Calculated properties

* Mn<sub>3</sub>Co<sub>4</sub>Ge [No. 139]: r2SCAN meta-GGA (remark: the magnetic order is undecided) maximum local magnetic moment 3.77 μB, saturation magnetization 1.00 T, absolute DOS spin polarization at E<sub>F</sub> 9 %
* ZnGa<sub>2</sub>TeSe<sub>3</sub> [No. 10]: AMSET (on HSE06's bands) μ<sub>e</sub> in the photodiode 28.0 cm²/(V s), mobility μ<sub>p</sub> of holes in the photodiode material 65.2 cm²/(V s)